Computed values

Crystal	System	Functional	Remark	Result
amorphous Si3N4 bearing 4.3 NH2 groups and 4.3 NH groups per square nanometer	surface N atom (bonded to 2 H and Si, and to Hf of the adsorbate; level with the adsorbate-free surface's top heavy atom) beside intact adsorbed HfI4, coverage 0.86 per nm²	PBEsol ΔSCF on r2SCAN+rVV10 geometries	its lab check passed, but had no case like this; one small patch, and a learned potential made the glass; the surface is metastable, as it has a lower form; at best metastable, as a reacted form is lower	EB(N 1s) (adsorbate-free surface E_vac = 0, calibrated to one experimental line) 403.23 eV; N 1s chemical shift referenced to the substrate's own N 1s line 2.06 eV
pristine Ru(0001)	N atom (bonded to 3 F, and to Ru of the surface) of intact adsorbed NF3, coverage 0.99 per nm²	RPBE ΔSCF on r2SCAN+rVV10 geometries	its lab check passed, but had no case like this; at best metastable, as a reacted form is lower	N 1s XPS peak position on a Fermi-referenced binding-energy scale calibrated with one measured line 404.20 eV
p(2×1)-O/Mo(110) (0.5 ML, threefold hollow)	N atom (bonded to 2 C and Zr, and to Mo of the surface; one of 3 alike) of intact adsorbed ZrCp(NMe2)3, coverage 0.89 per nm²	RPBE ΔSCF on r2SCAN+rVV10 geometries	its lab check passed, but had no case like this; at best metastable, as a reacted form is lower	N 1s XPS peak position on a Fermi-referenced binding-energy scale calibrated with one measured line 397.94 eV
pristine CoSi2(111) terminated by a complete Si–Co–Si triple layer	N atom (bonded to H, C and Si) of intact adsorbed SiH2(NHtBu)2, coverage 0.91 per nm²	RPBE ΔSCF on r2SCAN+rVV10 geometries	its lab check passed, but had no case like this; at best metastable, as a reacted form is lower	N 1s XPS peak position on a Fermi-referenced binding-energy scale calibrated with one measured line 398.15 eV
pristine Ir(111)	N atom (in C6H14NSi; bonded to 2 C and Si) of reacted SiH3(NiPr2) (split into C6H14NSi (on Ir) and 3 × H (on Ir)), coverage 0.98 per nm²	r2SCAN ΔSCF on r2SCAN+rVV10 geometries	its lab check passed, but had no case like this; other products may be lower	N 1s XPS peak position on a Fermi-referenced binding-energy scale calibrated with one measured line 397.92 eV
pristine W(110)	N atom (in C5H15N2Si; bonded to 2 C and Si, and to W of the surface) of reacted SiMe2(NMe2)2 (split into C5H15N2Si (on W) and CH3 (on W)), coverage 0.88 per nm²	PBEsol ΔSCF on r2SCAN+rVV10 geometries	its lab check passed, but had no case like this; other products may be lower	N 1s XPS peak position on a Fermi-referenced binding-energy scale calibrated with one measured line 399.14 eV
hydroxylated anatase TiO2(001), with 4.7 terminal OH per nm²	N atom (in C11H24HfN3; bonded to H, 2 C and Hf) of reacted HfCp(NMe2)3 (turned into C11H24HfN3 (with H from the slab, on O)), coverage 0.78 per nm²	HSE06 ΔSCF on r2SCAN+rVV10 geometries	its lab check passed, but had no case like this; the real surface's full reconstruction is left out; other products may be lower	EB(N 1s) (adsorbate-free surface E_vac = 0, calibrated to one experimental line) 405.14 eV
α-cristobalite SiO2(101) with 4.9 single silanols per nm²	N atom (in C10H29N4Ta; bonded to 2 C and Ta) of reacted Ta(NtBu)(NMe2)3 (turned into C10H29N4Ta (with H2 from the slab, on O)), coverage 0.61 per nm²	PBEsol ΔSCF on r2SCAN+rVV10 geometries	its lab check passed, but had no case like this; other products may be lower	EB(N 1s) (adsorbate-free surface E_vac = 0, calibrated to one experimental line) 404.16 eV
bare amorphous InGaZnO4 substrate	N atom (bonded to H and 2 C, and to Zn of the surface; donating an H bond to O) of intact adsorbed HNMe2, coverage 0.86 per nm²	PBEsol ΔSCF on r2SCAN+rVV10 geometries	its lab check passed, but had no case like this; one small patch, and a learned potential made the glass	EB(N 1s) (adsorbate-free surface E_vac = 0, calibrated to one experimental line) 406.13 eV
AlN(10-10) surface with every topmost Al capped by one OH and every topmost N by one H	-	PBEsol ΔSCF on r2SCAN+rVV10 geometries	its lab check passed, but had no case like this; the surface is metastable, as it has a lower form	bulk-like N 1s binding energy at about 6 Å depth (vacuum-level reference, calibrated using one measured line) 401.87 eV
Si(100)-(2×1):Cl with Cl–Si–Si–Cl dimers	N atom (in C2H6N; bonded to 2 C, and to Si of the surface; N-C 1.48 to 1.49 Å, N-surface Si 1.82 Å) of reacted Sn(NMe2)4 (split into C4H12Cl2N2Sn (with Cl2 from the slab, with no bond to the surface) and 2 × C2H6N (on Si)), coverage 0.85 per nm²	HSE06 ΔSCF on r2SCAN+rVV10 geometries	its lab check passed, but had no case like this; other products may be lower	EB(N 1s) (adsorbate-free surface E_vac = 0, calibrated to one experimental line) 404.17 eV
GaN(10-10) surface with every topmost Ga capped by one NH2 and every topmost N by one H	N atom (in C6H6N; bonded to H and C, and to Ga of the surface; accepting an H bond from N, donating an H bond to N) of the adsorbed product of the step NH2* + aniline → NHPh* + NH3, coverage 1.01 per nm²	HSE06 ΔSCF on r2SCAN+rVV10 geometries	its lab check passed, but had no case like this; the product may have lower forms	EB(N 1s) (adsorbate-free surface E_vac = 0, calibrated to one experimental line) 402.05 eV; N 1s chemical shift referenced to the substrate's own N 1s line 0.86 eV
clean RuAl(110)	N atom (in C5H16NSi2; bonded to H and 2 Si, and to Ru of the surface) of reacted SiMe3(NHSiMe3) (split into C5H16NSi2 (on Ru) and CH3 (on Ru)), coverage 1.00 per nm²	RPBE ΔSCF on r2SCAN+rVV10 geometries	its lab check passed, but had no case like this; other products may be lower	N 1s XPS peak position on a Fermi-referenced binding-energy scale calibrated with one measured line 397.99 eV
o-Hf0.5Zr0.5O2 layer with TiN(111) contacts on both sides and a surplus of 5.6 O atoms per nm²	N atom (bonded to 1 Al at 2.04 Å and 5 Ti at 2.07 to 2.23 Å; bonded to the added Al; 1.0 Å into the electrode from the electrode's outer plane that the polarization points towards) at Al on Ti's site (in the electrode's outer plane that the polarization points towards) in a stack	LAK ΔSCF on r2SCAN geometries	atoms' shifts narrowly missed their lab check; one small model of the interface; the oxide has a head-to-head domain wall	Fermi-level-referenced N 1s binding energy (calibrated with one measured line) 397.30 eV; N 1s core-electron binding energy (CEBE) minus its mean inside the electrode without the defect 0.40 eV
TiN(001)/m-HfO2(010)/TiN(001) stack	added N atom (bonded to 1 Ti at 1.90 Å and 2 Hf at 1.95 to 2.14 Å; 2.1 Å into the monoclinic HfO2(010) from the electrode's outer plane) at N on O's site (2.1 Å into the monoclinic HfO2(010) from the electrode's outer plane) in a stack	PBEsol ΔSCF on r2SCAN geometries	atoms' shifts narrowly missed their lab check; one small model of the interface; the stack has a lower, rebuilt form; includes a wider rearrangement of the stack; atoms move off their sites	Fermi-level-referenced N 1s binding energy (calibrated with one measured line) 396.01 eV; N 1s core-electron binding energy (CEBE) minus its mean inside the electrode without the defect -1.25 eV; initial-state contribution to the N 1s core-level shift relative to the mean line position inside the electrode without the defect -1.58 eV; total minus initial-state N 1s core-level shift, both measured from the mean line inside the electrode in the defect-free model 0.33 eV
ZnO(10-10) (wurtzite, clean surface)	N atom (in C9H24HfN3; bonded to 2 C and Hf) of the adsorbed product of the step Hf(NEtMe)4 → Hf(NEtMe)3* + NEtMe*, coverage 0.75 per nm²	PBEsol ΔSCF on r2SCAN+rVV10 geometries	its lab check passed, but had no case like this; the product may have lower forms	EB(N 1s) (adsorbate-free surface E_vac = 0, calibrated to one experimental line) 402.98 eV
clean α-Al2O3(0001)	N atom (bonded to 2 C and Si, and to Al of the surface) of intact adsorbed SiH3(NiPr2), coverage 0.73 per nm²	PBEsol ΔSCF on r2SCAN+rVV10 geometries	its lab check passed, but had no case like this; at best metastable, as a reacted form is lower	EB(N 1s) (adsorbate-free surface E_vac = 0, calibrated to one experimental line) 404.72 eV
bare Rh(111)	N atom (in C4H13NSi2; bonded to H and 2 Si, and to Rh of the surface) of reacted SiMe3(NHSiMe3) (split into C4H13NSi2 (on Rh) and 2 × CH3 (on Rh)), coverage 1.01 per nm²	RPBE ΔSCF on r2SCAN+rVV10 geometries	its lab check passed, but had no case like this; other products may be lower	N 1s XPS peak position on a Fermi-referenced binding-energy scale calibrated with one measured line 398.07 eV
bare NiSi (010) substrate (Pnma axes, b < a, c)	N atom (bonded to H and 2 C, and to Si of the surface) of intact adsorbed HNEt2, coverage 0.89 per nm²	r2SCAN ΔSCF on r2SCAN+rVV10 geometries	its lab check passed, but had no case like this; the thin slab distorts; the surface is metastable, as it has a lower form	N 1s XPS peak position on a Fermi-referenced binding-energy scale calibrated with one measured line 400.70 eV
hydroxyl-covered monoclinic HfO2(-111) with OH densities of 2.3 nm⁻² (terminal) and 2.3 nm⁻² (bridging)	N atom (in C2H7HfNO; bonded to 2 C and Hf, and to Hf of the surface) of the adsorbed product of the step (O)2Hf(NMe2)2* + H2O → (O)2Hf(NMe2)(OH)* + HNMe2 (earlier: Hf(NMe2)4 binds at O-H and loses NMe2 as HNMe2, then the grafted group loses NMe2 as HNMe2 to another O-H), coverage 0.76 per nm²	PBEsol ΔSCF on r2SCAN+rVV10 geometries	its lab check passed, but had no case like this; the product may have lower forms	EB(N 1s) (adsorbate-free surface E_vac = 0, calibrated to one experimental line) 403.40 eV
amorphous Al2O3 on amorphous InGaZn4O7	added N atom (bonded to 1 Zn at 1.93 Å, 1 Ga at 1.94 Å and 2 Al at 1.95 to 2.03 Å; 1.2 Å into the amorphous Al2O3 from the interface) at an O vacancy with 2 N in place of 2 O beside it (charge 0; 1.3 Å into the amorphous Al2O3 from the interface) in a stack	HSE06 ΔSCF	atoms' shifts narrowly missed their lab check; one small model of the interface; includes a wider rearrangement of the stack; atoms move off their sites	N 1s core-level binding energy referenced to the a-InGaZn4O7 VBM (calibrated against one experimental line) 394.07 eV
θ-TaN(0001), with a full layer of NH in the places of the next N	surface N atom (bonded to 3 Ta, and to Hf of the adsorbate; level with the adsorbate-free surface's top heavy atom) beside the adsorbed product of the step N-H* + HfCl4 → N-HfCl3* + HCl, coverage 1.12 per nm²	PBEsol ΔSCF on r2SCAN+rVV10 geometries	its lab check passed, but had no case like this; an idealized termination; the slab is probably too thin, so it may be 0.4 eV off; the product may have lower forms	N 1s XPS peak position on a Fermi-referenced binding-energy scale calibrated with one measured line 396.05 eV; N 1s chemical shift referenced to the substrate's own N 1s line -2.17 eV
bare TiN(100)	N atom (bonded to 2 C and Ta; N-C 1.44 Å, N-Ta 2.06 Å) of intact adsorbed Ta(NMe2)5, coverage 0.86 per nm²	RPBE ΔSCF on r2SCAN+rVV10 geometries	its lab check passed, but had no case like this; the hole is probably overscreened in this small cell; a charge-transfer final state, so the main line may lie higher	N 1s XPS peak position on a Fermi-referenced binding-energy scale calibrated with one measured line 398.34 eV; N 1s chemical shift referenced to the substrate's own N 1s line 1.13 eV
a-HfO2 and a-SiO2 between two TiN(001) electrodes (+1.7 O/nm²)	N atom (bonded to 6 Ti at 2.11 to 2.16 Å; 4.2 Å into the electrode from the electrode's outer plane against the amorphous HfO2) in a stack	LAK ΔSCF on r2SCAN geometries	atoms' shifts narrowly missed their lab check; one small model of the interface	Fermi-level-referenced N 1s binding energy (calibrated with one measured line) 397.12 eV; N 1s core-level shift (CLS) with respect to the mean line inside the electrode 0.00 eV
gaseous tris(dimethylamido)gallium (Ga(NMe2)3)	N atom (bonded to 2 C and Ga; one of 3 alike), isolated molecule	PBEsol ΔSCF on r2SCAN+rVV10 geometries	its lab check passed, but lacked some of these elements	N 1s core ionization energy (vacuum-level reference, calibrated using one measured peak) 403.71 eV; shift in N 1s core ionisation energy relative to nitrogen attached to 3 H in NH3 gas -1.81 eV